First-principles data

1. Li2RaMnV2O8 (P-3): r2SCAN+U density of states effective mass for electrons 11 m_e, electron effective density of states (Nc) at 300 K 9.4e+20 per cm³, splitting between the lowest CB and the next like-spin CB 0.01 eV, hole mass 12 m_e, effective hole mass for density of states calculations 9.2 m_e, effective density of states in the valence band at 300 K 7e+20 per cm³
2. Ni2CuSb (nickel copper antimonide) (I4/mmm, no. 139), 121Sb Mössbauer spectroscopy: r²SCAN isomer shift (IS) at the Sb site relative to InSb 3.28 mm/s, nuclear quadrupole coupling constant of antimony 0.00 mm/s
3. Y2Pt3ZnSi4 (P-4m2): r²SCAN D(E_F) 0.27 per eV per atom
4. Ca-Mg-Au-Zn compound CaMg2Au2Zn2 (R-3m, no. 166): r²SCAN (remark: metallic, and in good metals electrons carry most of the heat) Pugh's ductility index (B/G) 2.33, longitudinal speed of sound 3.67 km/s, transverse speed of sound 1.92 km/s, average sound speed v_avg 2.14 km/s, T_D 234 K, κ_ph,min 0.56 W/(m K)